Relaxed structures from a DFT study of Ta at the Σ11 (332)[1-10] symmetric tilt grain boundary in fcc Cu

They can include metastable forms and reference structures, such as a clean host or a free molecule. Learned potentials proposed many of the starting structures, and made any amorphous part.

A slab (Cu247Ta), relaxed in r2SCAN with the first 40 atoms held:
248
Lattice="10.1135 0 0 5.0567 11.8591 0 0 0 36.2" pbc="T T F"
Cu 3.795 3.041 16.538
Cu 6.323 3.041 16.538
Cu 8.852 3.041 16.538
Cu 11.379 3.041 16.538
Cu 2.531 0.816 16.65
Cu 5.059 0.816 16.65
Cu 7.587 0.816 16.65
Cu 10.115 0.816 16.65
Cu 6.323 10.397 17.02
Cu 8.852 10.397 17.02
Cu 11.379 10.397 17.02
Cu 13.908 10.397 17.02
Cu 3.795 6.149 17.54
Cu 6.323 6.149 17.54
Cu 8.852 6.149 17.54
Cu 11.379 6.149 17.54
Cu 5.059 8.313 17.496
Cu 7.587 8.313 17.496
Cu 10.115 8.313 17.496
Cu 12.644 8.313 17.496
Cu 1.266 0.22 18.663
Cu 3.795 0.22 18.663
Cu 6.323 0.22 18.663
Cu 8.852 0.22 18.663
Cu 2.531 2.384 18.707
Cu 5.059 2.384 18.707
Cu 7.587 2.384 18.707
Cu 10.115 2.384 18.707
Cu 3.795 4.467 19.183
Cu 6.323 4.467 19.183
Cu 8.852 4.467 19.183
Cu 11.379 4.467 19.183
Cu 5.059 6.745 19.553
Cu 7.587 6.745 19.553
Cu 10.115 6.745 19.553
Cu 12.644 6.745 19.553
Cu 6.323 8.971 19.665
Cu 8.852 8.971 19.665
Cu 11.379 8.971 19.665
Cu 13.908 8.971 19.665
Cu 6.321 11.563 6.495
Cu 8.849 11.562 6.495
Cu 11.378 11.563 6.495
Cu 13.906 11.563 6.495
Cu 5.057 9.448 6.797
Cu 7.586 9.448 6.797
Cu 10.114 9.448 6.797
Cu 12.642 9.448 6.797
Cu 3.793 7.311 7.147
Cu 6.322 7.311 7.147
Cu 8.85 7.311 7.147
Cu 11.378 7.311 7.147
Cu 2.529 5.165 7.499
Cu 5.057 5.165 7.5
Cu 7.586 5.165 7.499
Cu 10.114 5.165 7.499
Cu 3.794 3.02 7.85
Cu 6.322 3.021 7.85
Cu 8.851 3.02 7.85
Cu 11.379 3.02 7.85
Cu 2.529 0.906 8.238
Cu 5.058 0.906 8.238
Cu 7.586 0.906 8.239
Cu 10.114 0.906 8.239
Cu 6.323 10.574 8.701
Cu 8.851 10.574 8.701
Cu 11.379 10.574 8.7
Cu 13.908 10.575 8.7
Cu 5.059 8.39 9.038
Cu 7.587 8.39 9.039
Cu 10.116 8.39 9.039
Cu 12.644 8.391 9.038
Cu 3.794 6.219 9.393
Cu 6.323 6.218 9.394
Cu 8.851 6.219 9.393
Cu 11.379 6.219 9.392
Cu 2.531 4.052 9.755
Cu 5.06 4.052 9.755
Cu 7.588 4.052 9.755
Cu 10.116 4.052 9.755
Cu 1.267 1.911 10.167
Cu 3.796 1.911 10.167
Cu 6.324 1.911 10.167
Cu 8.852 1.911 10.167
Cu 5.061 11.649 10.591
Cu 7.589 11.649 10.591
Cu 10.118 11.649 10.591
Cu 12.646 11.649 10.591
Cu 6.325 9.474 10.937
Cu 8.853 9.474 10.936
Cu 11.382 9.474 10.936
Cu 13.911 9.474 10.936
Cu 5.061 7.298 11.287
Cu 7.589 7.298 11.287
Cu 10.118 7.298 11.287
Cu 12.646 7.298 11.287
Cu 3.797 5.126 11.654
Cu 6.325 5.125 11.655
Cu 8.853 5.125 11.655
Cu 11.382 5.125 11.654
Cu 2.531 2.976 12.062
Cu 5.059 2.976 12.063
Cu 7.588 2.976 12.063
Cu 10.116 2.975 12.063
Cu 1.265 0.861 12.523
Cu 3.794 0.861 12.523
Cu 6.322 0.861 12.523
Cu 8.851 0.861 12.524
Cu 5.057 10.547 12.851
Cu 7.586 10.546 12.851
Cu 10.114 10.546 12.851
Cu 12.643 10.546 12.851
Cu 3.792 8.378 13.187
Cu 6.32 8.378 13.188
Cu 8.849 8.378 13.187
Cu 11.377 8.378 13.187
Cu 5.057 6.207 13.546
Cu 7.585 6.207 13.546
Cu 10.114 6.207 13.545
Cu 12.641 6.207 13.546
Cu 3.793 4.03 13.945
Cu 6.322 4.03 13.947
Cu 8.85 4.03 13.945
Cu 11.379 4.029 13.945
Cu 2.53 1.956 14.467
Cu 5.058 1.956 14.468
Cu 7.586 1.956 14.468
Cu 10.115 1.956 14.468
Cu 6.323 11.606 14.767
Cu 8.851 11.606 14.767
Cu 11.379 11.605 14.766
Cu 13.908 11.605 14.767
Cu 5.059 9.427 15.109
Cu 7.587 9.427 15.109
Cu 10.115 9.427 15.109
Cu 12.644 9.427 15.11
Cu 3.795 7.3 15.439
Cu 6.324 7.301 15.44
Cu 8.852 7.3 15.439
Cu 11.38 7.301 15.439
Cu 2.53 5.068 15.776
Cu 5.059 5.069 15.776
Cu 7.588 5.069 15.776
Cu 10.116 5.068 15.775
Cu 5.059 10.998 20.425
Cu 7.588 10.998 20.425
Cu 10.116 10.999 20.426
Cu 12.644 10.999 20.425
Cu 1.268 1.374 20.757
Cu 3.798 1.37 20.764
Cu 6.326 1.37 20.766
Cu 8.853 1.371 20.764
Cu 2.532 3.497 21.095
Cu 5.061 3.498 21.094
Cu 7.588 3.498 21.095
Cu 10.117 3.498 21.095
Cu 3.796 5.674 21.439
Cu 6.325 5.677 21.441
Cu 8.852 5.674 21.438
Cu 11.381 5.672 21.431
Cu 5.062 7.883 21.738
Cu 7.586 7.884 21.738
Cu 10.115 7.884 21.734
Cu 12.647 7.883 21.735
Cu 6.323 9.961 22.254
Cu 8.851 9.96 22.256
Cu 11.38 9.958 22.253
Cu 13.91 9.959 22.255
Cu 2.528 0.28 22.65
Cu 5.058 0.276 22.658
Cu 7.588 0.277 22.659
Cu 10.117 0.28 22.651
Cu 1.266 2.444 23.013
Cu 3.795 2.447 23.016
Cu 6.322 2.448 23.018
Cu 8.85 2.447 23.016
Cu 2.529 4.613 23.354
Cu 5.06 4.615 23.356
Cu 7.585 4.615 23.357
Cu 10.117 4.614 23.354
Cu 3.795 6.788 23.683
Cu 6.323 6.79 23.69
Cu 8.851 6.788 23.683
Cu 11.379 6.788 23.673
Cu 5.061 8.906 24.138
Cu 7.588 8.907 24.137
Cu 10.117 8.904 24.132
Cu 12.645 8.904 24.131
Cu 6.326 11.059 24.542
Cu 8.851 11.056 24.543
Cu 11.383 11.056 24.542
Cu 13.914 11.055 24.541
Cu 2.534 1.363 24.916
Cu 5.062 1.363 24.921
Cu 7.59 1.363 24.921
Cu 10.118 1.363 24.916
Cu 3.799 3.537 25.266
Cu 6.326 3.535 25.275
Cu 8.853 3.537 25.268
Cu 11.382 3.529 25.266
Cu 2.532 5.709 25.608
Cu 5.062 5.714 25.619
Cu 7.589 5.714 25.619
Cu 10.119 5.71 25.608
Cu 3.804 7.841 26.03
Cu 6.325 7.849 26.039
Cu 8.846 7.841 26.029
Cu 11.382 7.844 26.044
Cu 5.065 9.993 26.443
Cu 7.584 9.993 26.443
Cu 10.116 9.979 26.454
Cu 12.647 9.98 26.453
Cu 1.267 0.294 26.817
Cu 3.795 0.29 26.816
Cu 6.323 0.271 26.821
Cu 8.852 0.291 26.814
Cu 5.069 2.442 27.176
Cu 7.579 2.442 27.175
Cu 2.535 2.454 27.171
Cu 10.114 2.456 27.171
Cu 3.813 4.611 27.498
Cu 6.323 4.637 27.514
Cu 8.835 4.612 27.499
Cu 11.381 4.623 27.502
Cu 10.066 6.78 27.938
Cu 12.695 6.78 27.939
Cu 5.077 6.828 27.968
Cu 7.571 6.829 27.968
Cu 3.841 8.95 28.378
Cu 6.324 8.957 28.36
Cu 8.805 8.951 28.38
Ta 11.379 8.899 28.484
Cu 5.064 11.106 28.72
Cu 7.582 11.105 28.721
Cu 10.092 11.122 28.759
Cu 12.667 11.124 28.757
Cu 1.267 1.395 29.068
Cu 3.781 1.407 29.075
Cu 6.323 1.383 29.082
Cu 8.867 1.407 29.074
Cu 2.52 3.545 29.418
Cu 5.057 3.52 29.42
Cu 7.591 3.52 29.419
Cu 10.128 3.546 29.417
Cu 3.805 5.636 29.712
Cu 6.324 5.625 29.725
Cu 8.842 5.636 29.712
Cu 11.381 5.712 29.696
